Crystal; System; Method; Remark; Nuclear quadrupole coupling constant C_Q of ¹⁷O [MHz]
InGaZnO4 in the amorphous phase; "O atom (bonded to 1 In, 1 Ga and 1 Zn; 3.21 Å from the defect) at an O vacancy (charge 0; the missing O was bonded to 3 In; nearest metals In at 1.7 Å, In at 1.8 Å, In at 2.1 Å, Zn at 3.1 Å and In at 3.2 Å)"; HSE06 on r2SCAN geometries; "such values missed their lab check; a learned potential made the glass"; 4.71